DFT results

compound  symmetry  system  functional  result
BaCdPt  P4/nmm  +2.4% biaxial strain in the (001) plane, other dimensions held  r2SCAN  density of states within about 0.2 eV of the Fermi energy 0.259 states/eV per atom; E$_{strain}$ 9.005 meV per atom; mean in-plane stress σ$_{∥}$ (positive = tensile) 2.158 GPa
Sr2TeSeV4O16  C2/m  +1.5% uniaxial strain along [100]  PBEsol  average electron effective mass 1.14 m_e